{"compound": "CaTh2O5", "space_group": "P2_1/c", "method": "an independent-particle absorption spectrum (r²SCAN, shifted to HSE06's gap)", "computed height of the onset of absorption above the band gap [eV]": 0.13, "birefringence at 589 nm": 0.037, "refractive index at 589 nm": 2.04}